Formula	Space group	System	Functional	Remark	Result
Fe₃RuSi₄	Cmmm, orthorhombic	pair: Fe Ru	PET-OMATPES, in a cluster expansion on structures that the potential relaxed and DFT didn't	-	cluster-expansion antisite content at 1000 K based on a machine-learning force field 75 %; ordering energy from an MLIP-based cluster expansion -9 meV/atom
BaVO3	Pm-3m	-	r²SCAN+rVV10	-	mass density 6.50 g/cm³; decomposition energy (negative if stable) 48 meV/atom; cohesion energy 6.18 eV atom⁻¹; N(EF) 0.29 per eV per atom
B2 TiCo	Pm-3m	wavelength: 633, thickness: 10	r²SCAN, for the best-conducting or the mean polarisation	above a zero of ε1 at 1.08 eV that is too damped to count	Epl of the lowest plasmon mode (best-conducting or average polarization) 8.72 eV
HfOS	P4/nmm, tetragonal	-	DFT-r2SCAN	-	formation energy per atom -2.75 eV atom⁻¹
Ca₂Mg(PO₄)₂·2H₂O	P1̄, triclinic	-	r²SCAN+rVV10	-	formation energy per atom -2.49 eV atom⁻¹
ordered Bi₂Te₁.₅Se₁.₅	R3̄m, rhombohedral	-	r²SCAN+rVV10	-	mass density 6.90 g/cm³; decomposition energy (negative if stable) 26 meV/atom; cohesion energy 2.92 eV atom⁻¹
Hg₂O	P6₁22, hexagonal	-	r²SCAN+rVV10	-	calculated energy band gap 0.22 eV
LiAgSe	P1	-	DFT-r2SCAN	-	mass density 5.43 g/cm³; decomposition energy (negative if stable) 13 meV/atom; cohesion energy 3.09 eV atom⁻¹